In6C3N2 [R-3m] by r²SCAN -> elastic constant C33 185.3 GPa, elastic constant C44 49.78 GPa, Poisson's ratio (Hill average) 0.299, longitudinal speed of sound in a polycrystal 5.182 km/s, transverse speed of sound in a polycrystal 2.773 km/s, elastic Debye temperature 361.4 K
tetragonal Cd₂SeO [P-4m2] by HSE -> elastic constant C33 64.83 GPa, elastic constant C44 18.39 GPa, Poisson's ratio (Hill average) 0.386, longitudinal speed of sound in a polycrystal 3.865 km/s, transverse speed of sound in a polycrystal 1.667 km/s, elastic Debye temperature 201.9 K
rhombohedral Ni₂PtSc₄Ge [R-3m] by r²SCAN -> elastic constant C33 193.3 GPa, elastic constant C44 40.11 GPa, Poisson's ratio (Hill average) 0.345, longitudinal speed of sound in a polycrystal 5.001 km/s, transverse speed of sound in a polycrystal 2.431 km/s, elastic Debye temperature 316.9 K
tetragonal Pb₂ZnTi [P4/mmm] by GGA-PBEsol -> elastic constant C33 120.1 GPa, elastic constant C44 20.25 GPa, Poisson's ratio (Hill average) 0.374, longitudinal speed of sound in a polycrystal 3.114 km/s, transverse speed of sound in a polycrystal 1.395 km/s, elastic Debye temperature 168.9 K
rhombohedral InAlCu₂O₄ [R-3m], same cell size and shape as Cu₂InGaO₄ by GGA-PBEsol -> elastic constant C33 393.6 GPa, elastic constant C44 29.17 GPa, Poisson's ratio (Hill average) 0.337, longitudinal speed of sound in a polycrystal 5.815 km/s, transverse speed of sound in a polycrystal 2.881 km/s, elastic Debye temperature 417.6 K
trigonal Be₂Cu₂Ca₃P₄ [P-3m1] by r²SCAN -> elastic constant C33 134.7 GPa, elastic constant C44 49.90 GPa, Poisson's ratio (Hill average) 0.219, longitudinal speed of sound in a polycrystal 6.900 km/s, transverse speed of sound in a polycrystal 4.139 km/s, elastic Debye temperature 524.9 K
tetragonal AlInPt₆ [P4/mmm] by GGA-PBEsol -> elastic constant C33 321.4 GPa, elastic constant C44 103.4 GPa, Poisson's ratio (Hill average) 0.345, longitudinal speed of sound in a polycrystal 4.423 km/s, transverse speed of sound in a polycrystal 2.150 km/s, elastic Debye temperature 290.2 K
tetragonal Au₄HfMg₃ [P4/mmm] by r²SCAN -> elastic constant C33 131.5 GPa, elastic constant C44 58.19 GPa, Poisson's ratio (Hill average) 0.367
rhombohedral PtSr₂Ge [R3m] by r²SCAN -> elastic constant C33 28.61 GPa, elastic constant C44 3.02 GPa, Poisson's ratio (Hill average) 0.318
rhombohedral NdLiSe₂ [R-3m] by r²SCAN -> elastic constant C33 57.10 GPa, elastic constant C44 15.19 GPa, largest spin moment on one atom 3.031 μB, Poisson's ratio (Hill average) 0.284, longitudinal speed of sound in a polycrystal 3.534 km/s, transverse speed of sound in a polycrystal 1.940 km/s
TiW2Al2 [P4/mbm] by GGA-PBEsol -> elastic constant C33 317.1 GPa, elastic constant C44 143.3 GPa, Poisson's ratio (Hill average) 0.244, longitudinal speed of sound in a polycrystal 5.842 km/s, transverse speed of sound in a polycrystal 3.397 km/s, elastic Debye temperature 452.8 K
tetragonal Cu₂Hf₂GeSiAs₂ [P-4m2] by GGA-PBEsol -> elastic constant C33 191.1 GPa, elastic constant C44 81.22 GPa, Poisson's ratio (Hill average) 0.256, longitudinal speed of sound in a polycrystal 5.027 km/s, transverse speed of sound in a polycrystal 2.878 km/s, elastic Debye temperature 380.1 K
K5PtAgO2 [P4/mmm] by GGA-PBEsol -> elastic constant C33 68.86 GPa, elastic constant C44 8.01 GPa, Poisson's ratio (Hill average) 0.270, longitudinal speed of sound in a polycrystal 3.375 km/s, transverse speed of sound in a polycrystal 1.895 km/s, elastic Debye temperature 205.3 K
Al8As7Sb [R3] by GGA-PBEsol -> elastic constant C33 128.9 GPa, elastic constant C44 39.54 GPa, median energy of the optical transitions 3.249 eV, Poisson's ratio (Hill average) 0.255, Vickers hardness (empirical estimate) 6.096 GPa, longitudinal speed of sound in a polycrystal 5.441 km/s
tetragonal GaSc₂YC [P4/mmm], same cell size and shape as YSc₂AlC by r²SCAN -> elastic constant C33 210.8 GPa, elastic constant C44 69.04 GPa, Poisson's ratio (Hill average) 0.160, longitudinal speed of sound in a polycrystal 6.716 km/s, transverse speed of sound in a polycrystal 4.273 km/s, elastic Debye temperature 515.7 K
tetragonal RhRuSc₄ [I422], under 4 GPa pressure by HSE -> elastic constant C33 222.9 GPa, elastic constant C44 8.29 GPa, Poisson's ratio (Hill average) 0.397, longitudinal speed of sound in a polycrystal 5.209 km/s, transverse speed of sound in a polycrystal 2.151 km/s, elastic Debye temperature 270.4 K
tetragonal GeS2 [I-42d] by GGA-PBEsol -> elastic constant C33 41.09 GPa, elastic constant C44 25.50 GPa, Poisson's ratio (Hill average) 0.230, longitudinal speed of sound in a polycrystal 3.538 km/s, transverse speed of sound in a polycrystal 2.095 km/s, elastic Debye temperature 241.6 K; vs measured: GeS2 (amorphous): Debye temperature = 170 K (low-temperature limit)
tetragonal NiY₅Te₄ [I4/m], same cell size and shape as Y₅NiSe₄ by GGA-PBEsol -> elastic constant C33 305.6 GPa, elastic constant C44 21.99 GPa, Poisson's ratio (Hill average) 0.335, longitudinal speed of sound in a polycrystal 5.074 km/s, transverse speed of sound in a polycrystal 2.526 km/s, elastic Debye temperature 297.6 K
hexagonal NbCaB₄ [P6/mmm] by r²SCAN -> elastic constant C33 374.2 GPa, elastic constant C44 166.8 GPa, Poisson's ratio (Hill average) 0.129, longitudinal speed of sound in a polycrystal 9.796 km/s, transverse speed of sound in a polycrystal 6.393 km/s, elastic Debye temperature 953.8 K
trigonal SiSe₂ [P-3m1] by PBEsol+D3(BJ) -> elastic constant C33 55.95 GPa, elastic constant C44 18.61 GPa, Poisson's ratio (Hill average) 0.225
trigonal InZnRbCl₆ [P312], same cell size and shape as CsZnInCl₆ by optPBE-vdW -> elastic constant C33 14.26 GPa, elastic constant C44 4.89 GPa, Poisson's ratio (Hill average) 0.305, longitudinal speed of sound in a polycrystal 2.831 km/s, transverse speed of sound in a polycrystal 1.500 km/s, elastic Debye temperature 157.0 K
tetragonal SnPt₆Ti [P4/mmm] by GGA-PBEsol -> elastic constant C33 325.7 GPa, elastic constant C44 91.20 GPa, Poisson's ratio (Hill average) 0.344, longitudinal speed of sound in a polycrystal 4.458 km/s, transverse speed of sound in a polycrystal 2.176 km/s, elastic Debye temperature 292.1 K
trigonal NiPdRb₂H₆ [P-3m1] by HSE -> elastic constant C33 136.0 GPa, elastic constant C44 4.20 GPa, Poisson's ratio (Hill average) 0.302, longitudinal speed of sound in a polycrystal 3.323 km/s, transverse speed of sound in a polycrystal 1.771 km/s, elastic Debye temperature 237.1 K
rhombohedral Ag₃RhSr₄ [R-3m], same cell size and shape as Ca₄RhAg₃ by GGA-PBEsol -> elastic constant C33 122.5 GPa, elastic constant C44 21.25 GPa, Poisson's ratio (Hill average) 0.352, longitudinal speed of sound in a polycrystal 3.880 km/s, transverse speed of sound in a polycrystal 1.855 km/s, elastic Debye temperature 219.3 K
hexagonal YRbO₂ [P6₃/mmc], under 10 GPa pressure by r²SCAN -> elastic constant C33 210.4 GPa, elastic constant C44 49.54 GPa, Poisson's ratio (Hill average) 0.292, longitudinal speed of sound in a polycrystal 6.258 km/s, transverse speed of sound in a polycrystal 3.393 km/s, elastic Debye temperature 451.6 K
CsCaP [P4/nmm] by HSE -> elastic constant C33 33.91 GPa, elastic constant C44 7.52 GPa, Poisson's ratio (Hill average) 0.268, longitudinal speed of sound in a polycrystal 3.530 km/s, transverse speed of sound in a polycrystal 1.988 km/s, elastic Debye temperature 201.2 K
tetragonal MoTa₈ [I4/mmm] by GGA-PBEsol -> elastic constant C33 324.7 GPa, elastic constant C44 71.03 GPa, Poisson's ratio (Hill average) 0.345, longitudinal speed of sound in a polycrystal 4.371 km/s, transverse speed of sound in a polycrystal 2.128 km/s, elastic Debye temperature 274.9 K
rhombohedral Al₃ScN₄ [R3m] by r²SCAN -> elastic constant C33 419.1 GPa, elastic constant C44 21.84 GPa, Poisson's ratio (Hill average) 0.352
tetragonal TiNbN [P4/nmm] by HSE -> elastic constant C33 300.1 GPa, elastic constant C44 74.58 GPa, Poisson's ratio (Hill average) 0.300, longitudinal speed of sound in a polycrystal 7.393 km/s, transverse speed of sound in a polycrystal 3.954 km/s, elastic Debye temperature 562.1 K
trigonal SnY₃Mg₂ [P-3m1] by GGA-PBEsol -> elastic constant C33 122.1 GPa, elastic constant C44 25.38 GPa, Poisson's ratio (Hill average) 0.276, longitudinal speed of sound in a polycrystal 4.449 km/s, transverse speed of sound in a polycrystal 2.476 km/s, elastic Debye temperature 278.0 K
tetragonal SnInCu₂Ag₂Sc₂ [P-4m2] by GGA-PBEsol -> elastic constant C33 128.6 GPa, elastic constant C44 64.09 GPa, Poisson's ratio (Hill average) 0.351, longitudinal speed of sound in a polycrystal 4.373 km/s
tetragonal Mo₄RuNb₃ [P4/mmm] by r²SCAN -> elastic constant C33 374.9 GPa, elastic constant C44 65.58 GPa, Poisson's ratio (Hill average) 0.358, longitudinal speed of sound in a polycrystal 5.876 km/s, transverse speed of sound in a polycrystal 2.761 km/s, elastic Debye temperature 365.4 K